DFT results

Mn₂Ba₂O₅ (#5) by DFT (r2SCAN) → largest altermagnetic splitting between spin-up and spin-down bands 0.20 eV, average AM spin splitting 0.038 eV, energy gain of the most stable altermagnetic configuration over the lowest non-altermagnetic one 7.9 meV per magnetic atom
Fe₃MnY₄O₁₂ (#14) by DFT (r2SCAN) → largest altermagnetic splitting between spin-up and spin-down bands 0.47 eV, average AM spin splitting 0.175 eV, energy gain of the most stable altermagnetic configuration over the lowest non-altermagnetic one 11.3 meV per magnetic atom